DFT results

- AlLuO6Y2 (space group #148): SevenNet-l3i5 (machine-learned potential) atomic volume 12.3 Å³ per atom
- CrIr3 (space group #166): PBEsol+SOC magnetic moment per atom 0.28 Bohr magnetons per atom
- CdTe (space group C2): HSEsol calculated electronic band gap 0.88 eV; vs lab value: CdTe (phase not stated): band gap = 1.5 eV (bulk crystal)
- GeHgRb2Se4 (space group #121), -1.5% equibiaxial strain in (100): PET-OMat-S (machine-learned potential) total energy per atom referenced to zero strain 2.066 meV/atom, average of the two in-plane principal stresses (tension taken as positive) -0.719 GPa
- Ga2GeNi3 (space group #164): GGA-PBEsol product of resistivity and electron mean free path along the c direction 10.87 10⁻¹⁶ Ω m², Poisson's ratio (Hill) 0.391, polycrystalline P-wave velocity 4.983 km/s, polycrystalline shear wave velocity 2.108 km/s, Debye temperature ΘD from the average sound velocity 309.7 K
- AgFNa2Po (space group #123): GGA-PBEsol calculated electronic band gap 0.00 eV
- ZrAg5O3 (space group P31m): LDA atomic volume 14.2 Å³ per atom
- CaO6SeSn (space group #149): HSE06 calculated direct band gap 4.571 eV, hole effective mass mh* harmonically averaged over directions 4.336 m₀, G_Hill 57.45 GPa, Hill-averaged Young's modulus 147.4 GPa, stiffness matrix element C11 272.4 GPa, stiffness matrix element C12 126.4 GPa